Calculated properties

r2SCAN meta-GGA predicts that CaRh₂Si₂ (I4/mmm) has a width of the hyperbolic range of photon energy of 0.00 eV, a chroma C* of 9, a lightness L* of 75, a redness a* of 0.00, a yellowness b* of 9 and a least plasma energy over polarisations of 4.15 eV.